Relaxed structures from a DFT study of Al(C2H5)3 adsorbed on Al/Ru-terminated RuAl(110)

They can include metastable forms and reference structures, such as a clean host or a free molecule. Learned potentials proposed many of the starting structures, and made any amorphous part.

A slab (Al33C6H15Ru32), relaxed in rev-vdW-DF2 with the first 32 atoms held:
86
Lattice="10.3674 0 0 -3.4558 9.7744 0 0 0 25" pbc="T T F"
Ru 0.864 1.222 6
Al 3.456 1.222 6
Ru 6.048 1.222 6
Al 8.639 1.222 6
Al 0 3.665 6
Ru 2.592 3.665 6
Al 5.184 3.665 6
Ru 7.776 3.665 6
Ru -0.864 6.109 6
Al 1.728 6.109 6
Ru 4.32 6.109 6
Al 6.912 6.109 6
Al -1.728 8.553 6
Ru 0.864 8.553 6
Al 3.456 8.553 6
Ru 6.048 8.553 6
Al 0 0 8.116
Ru 2.592 0 8.116
Al 5.184 0 8.116
Ru 7.776 0 8.116
Ru -0.864 2.444 8.116
Al 1.728 2.444 8.116
Ru 4.32 2.444 8.116
Al 6.912 2.444 8.116
Al -1.728 4.887 8.116
Ru 0.864 4.887 8.116
Al 3.456 4.887 8.116
Ru 6.048 4.887 8.116
Ru -2.592 7.331 8.116
Al 0 7.331 8.116
Ru 2.592 7.331 8.116
Al 5.184 7.331 8.116
Ru 0.873 1.205 10.205
Al 3.455 1.22 10.236
Ru 6.047 1.224 10.209
Al 8.64 1.231 10.196
Al -0.006 3.656 10.209
Ru 2.593 3.669 10.204
Al 5.174 3.656 10.235
Ru 7.758 3.677 10.211
Ru -0.876 6.1 10.192
Al 1.741 6.119 10.208
Ru 4.332 6.1 10.217
Al 6.927 6.133 10.236
Al 3.451 8.537 10.227
Ru 0.857 8.573 10.194
Ru 6.056 8.555 10.213
Al -1.728 8.543 10.297
Al 0.008 7.321 12.182
Ru 7.796 0.043 12.281
Ru 4.302 2.421 12.334
Ru 9.468 2.425 12.292
Al 1.688 2.457 12.284
Al 6.873 2.469 12.341
Al -1.701 4.883 12.324
Ru 0.88 4.877 12.278
Al 3.48 4.86 12.346
Ru 6.063 4.916 12.302
Ru 2.594 7.287 12.347
Al 5.162 7.364 12.315
Al 1.756 9.741 12.307
Al -3.421 9.755 12.302
Ru 2.638 0.046 12.488
Ru 7.771 7.294 12.533
H 1.856 7.165 14.406
Al -1.154 8.244 14.372
H 3.926 2.226 14.532
C 2.386 0.677 14.723
H 1.535 1.374 14.662
H 6.266 7.838 14.746
H 6.404 5.34 14.759
C 7.248 7.346 14.81
C 3.625 1.413 15.242
H 4.496 0.753 15.35
H 8.049 5.385 15.415
C 7.097 5.935 15.391
C 1.602 7.544 15.44
H 1.976 8.576 15.5
H 2.031 0.055 15.597
H -2.677 7.967 15.645
C 0.098 7.437 15.709
H -0.181 6.37 15.782
H 2.209 6.925 16.122
H 3.443 1.914 16.21
H 6.679 5.947 16.414
H -0.113 7.868 16.707

A slab (Al33C6H15Ru32), relaxed in rev-vdW-DF2 with the first 32 atoms held:
86
Lattice="10.3674 0 0 -3.4558 9.7744 0 0 0 25" pbc="T T F"
Ru 0.864 1.222 6
Al 3.456 1.222 6
Ru 6.048 1.222 6
Al 8.639 1.222 6
Al 0 3.665 6
Ru 2.592 3.665 6
Al 5.184 3.665 6
Ru 7.776 3.665 6
Ru -0.864 6.109 6
Al 1.728 6.109 6
Ru 4.32 6.109 6
Al 6.912 6.109 6
Al -1.728 8.553 6
Ru 0.864 8.553 6
Al 3.456 8.553 6
Ru 6.048 8.553 6
Al 0 0 8.116
Ru 2.592 0 8.116
Al 5.184 0 8.116
Ru 7.776 0 8.116
Ru -0.864 2.444 8.116
Al 1.728 2.444 8.116
Ru 4.32 2.444 8.116
Al 6.912 2.444 8.116
Al -1.728 4.887 8.116
Ru 0.864 4.887 8.116
Al 3.456 4.887 8.116
Ru 6.048 4.887 8.116
Ru -2.592 7.331 8.116
Al 0 7.331 8.116
Ru 2.592 7.331 8.116
Al 5.184 7.331 8.116
Ru 0.886 1.216 10.198
Al 3.455 1.227 10.242
Ru 6.055 1.219 10.202
Al 8.648 1.239 10.211
Al 5.169 3.641 10.223
Al -0.015 3.651 10.226
Ru 2.587 3.672 10.207
Ru 7.758 3.676 10.215
Ru -0.856 6.111 10.213
Al 1.741 6.12 10.194
Ru 4.343 6.094 10.211
Al 6.938 6.141 10.226
Al 3.446 8.537 10.212
Ru 6.038 8.542 10.205
Ru 0.84 8.561 10.202
Al -1.746 8.54 10.299
Al 0.001 0.011 12.214
Ru 7.763 0.007 12.277
Ru 4.312 2.426 12.344
Al 6.883 2.45 12.342
Al 1.691 2.46 12.296
Al -1.685 4.875 12.307
Ru 0.901 4.927 12.276
Al 3.492 4.859 12.339
Ru 6.066 4.902 12.266
Ru 2.579 7.29 12.3
Al 5.157 7.347 12.339
Al -0.038 7.366 12.298
Al 1.754 9.741 12.28
Ru 9.463 2.439 12.351
Ru 2.623 0.057 12.489
Ru 7.719 7.304 12.504
H 9.57 1.855 14.312
H 7.708 6.313 14.301
H 4.318 2.09 14.443
Al -2.174 9.058 14.469
C 3.328 0.135 14.704
H 0.805 9.323 14.677
H -0.142 6.574 15.03
C -2.28 7.112 15.021
C 3.629 1.563 15.162
C -0.306 1.805 15.337
H 2.727 2.181 15.254
H 0.55 2.494 15.327
H -0.602 9.416 15.605
C 0.074 0.364 15.659
C -1.024 6.543 15.697
H 7.236 7.142 15.725
H 6.065 9.528 15.735
H 9.298 2.224 16.014
H -1.152 5.488 15.997
H 4.169 1.593 16.127
H -0.762 7.114 16.603
H 0.526 0.336 16.67

A slab (Al33C6H15Ru32), relaxed in rev-vdW-DF2 with the first 32 atoms held:
86
Lattice="10.3674 0 0 -3.4558 9.7744 0 0 0 25" pbc="T T F"
Ru 0.864 1.222 6
Al 3.456 1.222 6
Ru 6.048 1.222 6
Al 8.639 1.222 6
Al 0 3.665 6
Ru 2.592 3.665 6
Al 5.184 3.665 6
Ru 7.776 3.665 6
Ru -0.864 6.109 6
Al 1.728 6.109 6
Ru 4.32 6.109 6
Al 6.912 6.109 6
Al -1.728 8.553 6
Ru 0.864 8.553 6
Al 3.456 8.553 6
Ru 6.048 8.553 6
Al 0 0 8.116
Ru 2.592 0 8.116
Al 5.184 0 8.116
Ru 7.776 0 8.116
Ru -0.864 2.444 8.116
Al 1.728 2.444 8.116
Ru 4.32 2.444 8.116
Al 6.912 2.444 8.116
Al -1.728 4.887 8.116
Ru 0.864 4.887 8.116
Al 3.456 4.887 8.116
Ru 6.048 4.887 8.116
Ru -2.592 7.331 8.116
Al 0 7.331 8.116
Ru 2.592 7.331 8.116
Al 5.184 7.331 8.116
Ru 0.862 1.239 10.193
Al 3.456 1.218 10.221
Ru 6.06 1.222 10.209
Al -0.01 3.652 10.234
Ru 2.583 3.671 10.211
Al 5.179 3.667 10.196
Ru 7.779 3.655 10.21
Ru -0.855 6.105 10.209
Al 1.729 6.111 10.236
Ru 4.313 6.114 10.211
Al 6.917 6.112 10.222
Al -1.725 8.549 10.202
Ru 0.868 8.546 10.208
Ru 6.03 8.549 10.193
Al 3.464 8.564 10.235
Al 8.643 1.221 10.295
Al 10.361 0.005 12.18
Al 5.153 0.033 12.297
Al 1.751 2.405 12.321
Al 6.943 2.421 12.301
Ru 4.332 2.487 12.29
Ru 0.845 4.856 12.314
Al 3.417 4.915 12.34
Ru 6.011 4.861 12.288
Al 8.598 4.905 12.3
Ru -2.555 7.343 12.31
Al 0.042 7.302 12.338
Al 5.227 7.322 12.32
Ru 2.614 7.359 12.319
Ru -0.862 9.737 12.307
Ru -0.826 2.481 12.513
Ru 4.295 9.726 12.507
Al 9.125 0.87 14.375
H 2.814 7.756 14.63
H 6.119 0.497 14.675
H 8.494 3.83 14.683
H 0.556 4.495 14.662
H -2.68 8.12 14.704
H -1.648 9.579 14.728
C 3.642 9.772 14.742
C 9.281 3.063 14.754
C 0.195 3.677 15.327
C 3.471 8.357 15.303
C -2.363 8.98 15.339
H 1.015 2.948 15.399
H 4.424 7.813 15.374
H 7.533 0.607 15.589
H 8.834 2.452 15.593
C 10.265 0.044 15.799
H -1.78 8.553 16.173
H 0.036 4.125 16.325
H 2.991 8.353 16.299
H 6.157 9.191 16.434
H 0.263 0.854 16.456

A slab (Al33C6H15Ru32), relaxed in rev-vdW-DF2 with the first 32 atoms held:
86
Lattice="10.3674 0 0 -3.4558 9.7744 0 0 0 25" pbc="T T F"
Ru 0.864 1.222 6
Al 3.456 1.222 6
Ru 6.048 1.222 6
Al 8.639 1.222 6
Al 0 3.665 6
Ru 2.592 3.665 6
Al 5.184 3.665 6
Ru 7.776 3.665 6
Ru -0.864 6.109 6
Al 1.728 6.109 6
Ru 4.32 6.109 6
Al 6.912 6.109 6
Al -1.728 8.553 6
Ru 0.864 8.553 6
Al 3.456 8.553 6
Ru 6.048 8.553 6
Al 0 0 8.116
Ru 2.592 0 8.116
Al 5.184 0 8.116
Ru 7.776 0 8.116
Ru -0.864 2.444 8.116
Al 1.728 2.444 8.116
Ru 4.32 2.444 8.116
Al 6.912 2.444 8.116
Al -1.728 4.887 8.116
Ru 0.864 4.887 8.116
Al 3.456 4.887 8.116
Ru 6.048 4.887 8.116
Ru -2.592 7.331 8.116
Al 0 7.331 8.116
Ru 2.592 7.331 8.116
Al 5.184 7.331 8.116
Ru 0.871 1.225 10.213
Al 3.469 1.233 10.195
Ru 6.071 1.207 10.211
Al 8.665 1.253 10.228
Ru 2.567 3.673 10.204
Al 5.175 3.651 10.211
Ru 7.768 3.655 10.205
Ru -0.843 6.105 10.196
Al 1.726 6.113 10.244
Ru 4.326 6.106 10.202
Al 6.919 6.125 10.212
Al -1.743 8.54 10.223
Al 3.442 8.528 10.223
Ru 0.861 8.559 10.206
Ru 6.03 8.562 10.214
Al -0.017 3.655 10.299
Al -1.731 4.904 12.212
Ru 2.625 0.04 12.273
Ru 7.791 0.011 12.268
Ru 4.308 2.405 12.3
Al 1.693 2.478 12.307
Al 6.887 2.455 12.34
Al 3.482 4.855 12.281
Ru 6.035 4.889 12.277
Al -0.036 7.348 12.292
Ru 2.584 7.313 12.345
Al 5.157 7.334 12.341
Ru 7.734 7.333 12.35
Al 1.761 9.747 12.338
Al -3.417 9.764 12.303
Ru 9.446 2.424 12.498
Ru 0.892 4.945 12.494
H 9.705 1.432 14.219
H 7.809 6.764 14.301
H 2.611 6.983 14.427
Al -0.466 4.195 14.479
H 2.518 4.441 14.686
C 1.594 5.04 14.709
C -0.568 2.25 15.015
C 1.916 6.469 15.152
H 1.023 7.098 15.246
H -1.153 7.417 15.235
C -2.02 6.745 15.303
H 0.432 1.997 15.416
H 7.696 2.217 15.634
H 1.112 4.565 15.614
C -1.656 5.307 15.658
H 7.784 4.716 15.766
C 8.685 1.936 16.026
H 7.621 7.202 15.995
H 2.464 6.499 16.113
H 8.644 0.86 16.271
H -1.188 5.3 16.663
H 8.833 2.487 16.968
